Calculated properties

Q: What does PBEsol give for Pd substituting for Co in B2 CoGa (Pm-3m) (1 in 16)?
A: The substitution energy is 0.0 eV.

Q: What does HSE06 give for a substitutional Ga impurity at the In site (Ga_In) in AlInSc₂C (P4/mmm) (1-in-6 replacement)?
A: The substitution energy is -0.2 eV.

Q: What does MS0 give for a substitutional Sb impurity at the Si site (Sb_Si) (4-fold site) in CuPd₄Sr₂Si₃ (P-4m2) (1-in-12 replacement) (remark: doubtful: it includes the strain energy of another functional's geometry)?
A: The substitution energy is -0.8 eV.

Q: What does SevenNet-0 (machine-learned potential) give for a substitutional Sb impurity at the Cd site (Sb_Cd) in ZnCdMg₂Se₄ (P3m1) (1-in-4 replacement)?
A: The substitution energy is 1.3 eV.

Task: estimate the HSE06 result for a substitutional Ag impurity at the Au site (Ag_Au) (next to 6 Al and 4 Au) in Al₂Au₃ (Pnma) (1-in-24 replacement).
Answer: substitution energy 0.8 eV

Q: What does r2SCAN give for a substitutional In impurity at the Ga site (In_Ga) (3-fold site) in Ga₅Sr₆N (R-3c) (1-in-10 replacement)?
A: The substitution energy is -0.1 eV.

Q: What does LDA give for a substitutional Au impurity at the Zn site (Au_Zn) in AlZn₄Cu₄ (I4/mmm) (1-in-12 replacement) (remark: doubtful: it includes the strain energy of another functional's geometry)?
A: The substitution energy is -0.3 eV.

Task: estimate the LDA result for a substitutional Si impurity at the Sb site (Si_Sb) (site 3 of 3) in AlGa₆As₄Sb₃ (Cm) (1-in-9 replacement) (remark: doubtful: it includes the strain energy of another functional's geometry).
Answer: substitution energy 0.5 eV

Task: estimate the MS-B86bl result for La substituting for Ra in RaO (Fm-3m) (1 in 16) (remark: doubtful: it includes the strain energy of another functional's geometry).
Answer: substitution energy -0.9 eV

Q: What does r2SCAN give for a substitutional Bi impurity at the Na site (Bi_Na) (next to 8 Na) in Li₃Na₅ (Im-3m) (1-in-20 replacement) (remark: doubtful)?
A: The substitution energy is -1.5 eV.

Q: What does HSE06 give for Sn substituting for Si (next to 6 Pt and 3 Ti) in Ti3Pt4Si4 (C2/m) (1 in 12)?
A: The substitution energy is 1.8 eV.

Task: estimate the SevenNet-l3i5 (machine-learned potential) result for a substitutional P impurity at the S site (P_S) (site 5 of 5) in Zn₇MgS₅Se₃ (P3m1) (1-in-15 replacement).
Answer: substitution energy 1.8 eV

Task: estimate the PET-OMat-S (machine-learned potential) result for a substitutional Ti impurity at the Hf site (Ti_Hf) (next to 6 N) in Nb₂Hf₂CN₃ (P4/mmm) (1-in-8 replacement).
Answer: substitution energy 0.3 eV

Q: What does HSE06 give for a substitutional W impurity at the Si site (W_Si) in wurtz-stannite ZnCu₂SiS₄ (1-in-4 replacement)?
A: The substitution energy is 2.3 eV.

Q: What does r2SCAN give for Ge substituting for P (site 5 of 5) in InGa2B2P5 (R3m) (1 in 15)?
A: The substitution energy is 1.5 eV.

Q: What does MACE-MPA-0 (machine-learned potential) give for a substitutional Sn impurity at the Ir site (Sn_Ir) in IrCr₃ (Pm-3n) (1-in-8 replacement)?
A: The substitution energy is 1.4 eV.